Calculated properties

N1 O2 Tl1 in #152, (10-10) face, 6.4 Å thick layer by HSE12s (remark: doubtful: it includes the strain energy of another functional's geometry) -> surface energy 0.06 J/m2
C1 Co2 in #58, (110) face, 12.2 Å thick layer by BEEF-vdW (remark: doubtful: it includes the strain energy of another functional's geometry) -> surface energy 2.18 J/m2
Cu1 Ir8 in #139, (100) face, 12.1 Å thick layer by HISS (remark: doubtful: it includes the strain energy of another functional's geometry) -> surface energy 3.36 J/m2
Se4 Sn1 Y5 in #87, (100) face, 4.6 Å thick layer by DFT-HSE06 (remark: doubtful: it includes the strain energy of another functional's geometry) -> surface energy 0.84 J/m2
Ca1 Ir1 P1 in #109, (100) face, 8.3 Å thick layer by vdW-DF2 (remark: doubtful: it includes the strain energy of another functional's geometry) -> surface energy 0.99 J/m2
Fe3 Ni5 Pt2 in #123, (110) face, 5.5 Å thick layer by SevenNet-0 (machine-learned potential) -> surface energy 1.87 J/m2
Pd7SnGe2 in I4/mmm, (100) surface, 8.0 Å film by HISS (remark: doubtful: it includes the strain energy of another functional's geometry) -> surface energy 1.23 J/m2
ordered Hf0.5Ti0.5Ni in #166, (11-20) face, 6.2 Å thick layer by r2SCAN+rVV10 -> surface energy 2.37 J/m2
Ag4 Pd5 in #139, (100) face, 16.8 Å thick layer by HSEsol (remark: doubtful: it includes the strain energy of another functional's geometry) -> surface energy 1.64 J/m2
Co1 Mo2 Ni1 in #139, (100) face, 3.7 Å thick layer by PBEsol+SOC (remark: doubtful: it includes the strain energy of another functional's geometry) -> surface energy 2.76 J/m2
ordered Mg0.5Cd0.5Te in #8, (010) face, 4.6 Å thick layer by DFT-HSE06 -> surface energy 0.24 J/m2
Ba1 In5 Rh2 in #71, (010) face, 7.8 Å thick layer by PET-OMAD-S (machine-learned potential) -> surface energy 0.90 J/m2
Mo1 V10 in #12, (100) face, 5.3 Å thick layer by DFT-HSE06 (remark: doubtful: it includes the strain energy of another functional's geometry) -> surface energy 2.97 J/m2
Bi1 Br6 Cs1 Sr1 in #149, (11-20) face, 11.5 Å thick layer by DFT-HSE06 (remark: doubtful: it includes the strain energy of another functional's geometry) -> surface energy 0.18 J/m2
Ta3NbP4 in Imm2, (100) surface, 8.2 Å film by DFT-PBEsol -> surface energy 2.78 J/m2
Co1 Pd3 in #166, (11-20) face, 8.1 Å thick layer by DFT-r2SCAN (remark: doubtful: it includes the strain energy of another functional's geometry) -> surface energy 1.76 J/m2
CaNi2In2 in C2/m, (010) surface, 9.9 Å film by DFT-r2SCAN -> surface energy 1.10 J/m2
α-Al, (001) face, 8.0 Å thick layer by rSCAN (remark: doubtful: it includes the strain energy of another functional's geometry) -> surface energy 1.01 J/m2 [experimental value: Al (Fm-3m): mean surface energy 1.14 J/m² (at 23-32% of melting temperature, possibly oxidized surface, void annealing)]
Ca1 Hg1 P2 Sr1 in #36, (100) face, 8.5 Å thick layer by vdW-DF-C09 (remark: doubtful: it includes the strain energy of another functional's geometry) -> surface energy 1.25 J/m2
PdZnIn4 in P4/mmm, (101) surface, 3.7 Å film by PET-OMat-S (machine-learned potential) -> surface energy 0.48 J/m2
Cl4 Cs2 I2 Nb1 in #139, (100) face, 3.9 Å thick layer by DFT-r2SCAN -> surface energy 0.12 J/m2
Y2HfRh2 in P4/mbm, (100) surface, 10.4 Å film by DFT-r2SCAN -> surface energy 1.84 J/m2
Sc2RuZn2 in I4/mmm, (101) surface, 6.3 Å film by DFT-r2SCAN -> surface energy 1.71 J/m2
Pd6CuAl2 in Fmmm, (100) surface, 6.0 Å film by DFT-PBEsol -> surface energy 1.80 J/m2
Ge1 Mg1 Pd1 Pt1 in #216, (110) face, 4.4 Å thick layer by DFT-HSE06 (remark: doubtful: it includes the strain energy of another functional's geometry) -> surface energy 0.79 J/m2
Ag2 Ba1 Ge1 S4 in #23, (001) face, 11.9 Å thick layer by DFT-HSE06 -> surface energy 0.27 J/m2
Pb4 S5 Sn1 in #12, (110) face, 7.8 Å thick layer by PET-OMAD-S (machine-learned potential) -> surface energy 0.44 J/m2
Cu1 Sr2 in #139, (101) face, 11.0 Å thick layer by PET-OMAD-S (machine-learned potential) -> surface energy 0.38 J/m2
NbPtGe in Pnma, (001) surface, 7.5 Å film by r2SCAN+SOC (remark: doubtful: it includes the strain energy of another functional's geometry) -> surface energy 1.86 J/m2
Co3 Ni3 Pd2 in #160, (11-20) face, 6.4 Å thick layer by DFT-PBEsol -> surface energy 2.26 J/m2
CsCl-type NpAs in Pm-3m, (110) surface, 12.1 Å film by MACE-MPA-0 (machine-learned potential) -> surface energy 0.91 J/m2
C14 Laves phase ScTc2, (10-10) face, 13.5 Å thick layer by PET-OMAD-S (machine-learned potential) -> surface energy 2.37 J/m2